Calculated properties

| formula | space group | system | functional | remark | result |
|---|---|---|---|---|---|
| vapor-phase ligand metathesis of Ir(CH₃)F₅ with Al(CH₃)₃ giving Ir(CH₃)₂F₄ and Al(CH₃)₂F | - | - | r2SCAN-D4//ωB97X-D3(BJ) | not checked against measurements; strong spin-orbit coupling is left out | reaction enthalpy at 298 K -241.9 kJ/mol |
| alpha-quartz SiO₂ | P3₂21, #154 | Si-site P adjacent to the Si vacancy (PSi–VSi), net spin 0 μB at charge -1 and 1 μB at charge -2 | r²SCAN | a lower electronic state was found; one charge is never the lowest (negative U); other motions may carry the capture; one vibration describes it poorly; from an extrapolated curve; such barriers missed their lab check, and real ones can be far lower | Marcus capture barrier (hole capture at charge -2) 0.04 eV |
| one chlorine atom introduced into the amorphous Ta₇₅Si₂₅ structure | - | in one cell, at the highest saddle of the easiest endless path, with nearby atoms Si 2.34, Ta 2.37, Ta 2.38, Ta 2.40, Ta 2.80 Å away, without zero-point energy | PBEsol on rescaled r2SCAN geometries | not checked against measurements; for H in metallic glasses such barriers are mostly above the measured ones; a learned potential made the glass | activation energy of permeation (per atom, from Cl2 gas) 2.89 eV |
| thermal atomic layer deposition of Ru on Ru(101̄1) from Ru(tmm)(CO)₃ and O₂, with the metal precursor dosed first | - | doses: 10 Pa for 2 s then 100 Pa for 10 s, with 5 s purges, tmm: trimethylenemethane | a mean-field microkinetic model on optB88-vdW//rev-vdW-DF2 (worse than guessing on published processes) | this model missed its lab check; the model has no sink for the precursor's carbon, so any that stays limits growth; no sign that the precursor is stable; saturation is unsure, as dense layers rebuild the surface | highest temperature of the ALD window (scanned from 50 to 400 °C) 400 °C |
| TiSi | Pnma, #62 | interstitial Mn diffusion, axes b < c < a | r²SCAN | - | Bader charge of Mn (at the transition state) -0.61 e; magnetic moment of Mn (at the transition state) 1.03 μB; relaxation volume (at the transition state) 16.6 Å³; shortest Mn-Ti distance (at the transition state) 1.88 Å; shortest Mn-Si distance (at the transition state) 2.17 Å |
| elementary step cyclo[C(CH₂)CCHCHCH]* → cyclo[C(CH)CCHCHCH]* + H* on ZrSi₂(021) with Si termination (lattice setting c < a < b) | - | - | optB88-vdW//rev-vdW-DF2 | the same calculation in rev-vdW-DF2 missed its lab check; the barrier may be far too high, as the path may not begin at the reactant's lowest pose | activation barrier from the adsorbed reactant 1.00 eV |
| β-SiC | - | Si-site Cu (CuSi), 3C polytype, charge -2, spin 1/2, about C1 symmetry, nucleus: C with 3 Si at 1.80 to 1.82 Å and 1 Cu at 2.04 Å, 2.04 Å from the atom with the most spin | r2SCAN on HSE06 geometries | - | net spin on the atom (in its Voronoi cell) 0.064 electrons |
| α-AlF₃ | - | Al-site vanadium | r2SCAN with HSE06 band edges | less sure for a partly filled d or f shell; an unsure finite-size correction; the carriers may be the host's own; a charge may not be stable; the host's gap may be too narrow; this method missed its lab check | transition level above valence band (+2/+1) 1.62 eV; transition level below conduction band (+2/+1) 8.90 eV |
| Mo at the coincidence interface of Ir(111) with β-Si3N4(0001) | - | substituting for Ir 1.0 Å from the interface plane, one solute atom per 1.60 nm², matched at 25:3 surface cells, rotated by 30°, Si3N4 strained by 3.2% and 3.2% | r²SCAN | not checked against measurements; an idealized interface, with no sites tried inside the Si3N4 | segregation energy from a substitutional site in bulk Ir (negative if bound) -0.26 eV |
| MgZnO₂ in space group Pmc2₁ with 3.12% Mo substitution on the Mg sublattice, 6.6×10²⁰ cm⁻³ | - | ordered alloy, periodic array of neutral dopants, at the undoped r2SCAN lattice, site symmetry 1, no spin-orbit coupling | TASK on r2SCAN geometries | not checked against measurements; another form is close in energy, and other methods may prefer it; the mass is rough, as the band is strongly mixed; dopant states pin the Fermi level, so the carrier count is an estimate | band velocity relative to the undoped band's (corrected for the array's band folding, conduction band, at the level that 0.5 electrons per dopant would reach) 0.88 |
| monoclinic ZrO₂ | - | O-site N adjacent to Zr-site Si (NO–SiZr), charge 0, spin 1/2, on the O site with 4 Zr at a mean 2.21 Å, about C1 symmetry, nucleus: O with 3 Zr at 2.05 to 2.15 Å, 3.24 Å from the atom with the most spin | PBEsol on HSE06 geometries | this charge is never the stable one | isotropic ¹⁷O hyperfine coupling a -1.33 MHz; axial ¹⁷O hyperfine coupling b (A∥ = a + 2b) -1.96 MHz; quadrupole coupling eQVzz/h of ¹⁷O -0.59 MHz; net spin on the atom (in its Voronoi cell) 0.013 electrons |
| hydrogen-terminated germanium (110) with one Ge-H bond per top-layer atom | - | etch step Br2(g) → Br (on a further Ge) + Br (on the site's own Ge), with the surface's Ge-Ge and Ge-Ge parted, and Ge-H formed (the first reaction of Br2 near the Ge-Ge chain bond of (*Ge)(*GeH)2GeH), 1.36 nm² cell | transition-state theory on RPBE//r2SCAN+rVV10 | r2SCAN+rVV10 missed its lab check on barriers; another bond may react more easily | log10 of the rate of crossing the barrier in s⁻¹ (from the gas at 1 Torr, per free site, 25 °C) -7.8; log10 of the rate of crossing the barrier in s⁻¹ (from the gas at 1 Torr, per free site, 250 °C) -3.1; log10 of the rate of crossing the barrier in s⁻¹ (from the gas at 1 Torr, per free site, 600 °C) -0.4 |
| CH3CHNCH3 adsorbed on Ni/Si-terminated NiSi(010) (axes b < a < c) | - | - | rev-vdW-DF2 | - | zero-point energy change on adsorption 0.07 eV; net Bader charge on the adsorbate -1.24 e; work function change on adsorption (one adsorbate per 1.16 nm²) -0.63 eV; highest harmonic wavenumber of the adsorbate 2999 cm-1 |
| bare rutile SnO₂(110) | - | ordered monolayer of the phosphonic acid C2H7O3P (R-PO(OH)2 → RPO3H* + H*, R = ethyl, H* on a surface anion) | BEEF-vdW on rev-vdW-DF2 geometries | not checked against measurements; sensitive to the slab's thickness; a small difference, which magnifies errors; at one density or more, a proton has passed between the heads, so the equation gives their average form; at one density or more, protons moved, so the layer isn't quite the equation's product | reaction energy per added molecule (on going from 2.33 to 3.11 per nm², negative if favourable) -1.6 eV |
| reaction Si2H6* → 2 SiH3* on Ni-terminated δ-Ni2Si(100) (axes b < a < c) precovered with 2.9 CH2CHCH2 per nm² | - | 1.05 nm² cell | optB88-vdW//rev-vdW-DF2 | not checked against measurements; the layer rearranges into a higher form than its reference, and a lower one may exist; it may split as it lands | reaction energy (each species adsorbed separately) -0.60 eV |
| wurtzite AlN with Be on 25% of the cation sites and Ge on 25% of the cation sites | - | stress-free, one quasi-random Al24Be12Ge12N48 cell, uniform polarization reversal through the layered hexagonal structure | r²SCAN | the same calculation in r2SCAN+rVV10 missed its lab check; real films switch at far lower fields | intrinsic coercive field from the path's steepest slope (forward) 37.1 MV/cm; intrinsic coercive field from the path's steepest slope (backward) 37.2 MV/cm |